r²SCAN predicts that beta-quartz O2Si has an energy relative to the P41212 structure of 2.03 meV/atom. PET-MAD-S 1.6 (machine-learned potential) predicts that GeSe2 (Pa-3) (remark: doubtful: it includes the strain energy of another functional's geometry) has an energy relative to the P41212 structure of 216.0 meV/atom.